Formula	Symmetry	System	Theory	Mean transverse strain [%]
Sr₂Mg₂SiGe	P4mm	uniaxial [110] strain of -0.75%	r²SCAN	0.167
Al₂BP₃	P3m1	uniaxial [0001] strain of +3%	r²SCAN	-0.616
Sn2Si2Ge	R3m	-1.6% uniaxial strain along [0001]	r²SCAN	0.300
MgCN₂	R3̄m	uniaxial [0001] strain of -1%	HSE	0.317
InAlN₂	I4̄2d	uniaxial [001] strain of -0.5%	r²SCAN	0.181
Cd₄S₂SeTe	R3m	uniaxial [11̄00] strain of -0.75%	r²SCAN	0.261
Ga5AlP4As2	P3m1	+1% uniaxial strain along [11-20]	HSE	-0.207
HfS₂	R3̄m	uniaxial [0001] strain of -0.5%	HSE06+D3	0.009
CoNi₅	P4/mmm	uniaxial [110] strain of -1.6%	r²SCAN	0.634
Sc₂In₂S	R3̄m	uniaxial [112̄0] strain of -1%	r²SCAN	0.249
YSi₂	P6/mmm	uniaxial [0001] strain of +1.6%	r²SCAN	-0.310
In₂GaTeSe₂	P3m1	uniaxial [112̄0] strain of +1.6%	r2SCAN+D3(BJ)	-0.440
MgZnS₂	P3m1	uniaxial [11̄00] strain of +3%	r²SCAN	-0.926